Calculated properties

When ordered HfSbTe0.5Se0.5 (P2_1/m, #11) (at 3 GPa) is calculated with TPSS, the calculated band gap is 0.00 eV.

We ran MACE-MPA-0 (machine-learned potential) on HfNbN2 (P-6m2) and found that its lowest optical phonon at the zone centre (negative if imaginary) is 150.5 cm⁻¹.

When Sn4Ga2Mn6Eu (P6/mmm, #191) is calculated with PBE+U, the largest spin moment on one atom is 6.740 μB.

We ran PET-OMat-S (machine-learned potential) on Pt5Ni3Ge2Si6 (Pm) (+2.25% uniaxial strain along [100]) and found that its volume is 14.7 Å³ per atom.

When Pb2OS (P-4m2, #115) is calculated with MS2, the calculated smallest direct gap is 0.484 eV.

When N2OI (R-3m) is calculated with rev-vdW-DF2, the lattice constant a is 3.105 Å, the lattice constant c is 44.66 Å, the density is 4.566 g/cm³ and the mean distance to the nearest neighbour is 2.018 Å.

We ran PET-OMat-S (machine-learned potential) on WHfO5 (C2/m, #12) (Cm order with 86% unlike pairs) and found that its shear modulus (Hill average) is 70.08 GPa, its Young's modulus (Hill average) is 187.2 GPa, its highest zone-centre vibration of the computed cell is 941.9 cm⁻¹ and its energy relative to the Pm order is -73.70 meV/atom.

We ran PET-MAD-S 1.6 (machine-learned potential) on silicon-XII (-1% biaxial strain in the (0001) plane) (remark: without LO-TO splitting) and found that its highest zone-center phonon is 492 cm⁻¹. In the lab, unstrained Si (Fd-3m) shows a highest zone-centre phonon of 523 cm⁻¹ (298 K, Raman scattering).